{"formula": "tetragonal KMnCl2", "sg": "P4/mmm", "xc": "r2SCAN+U", "epitaxial strain on Ni(001) (best simple symmetry-preserving lattice match) [%]": 1.0}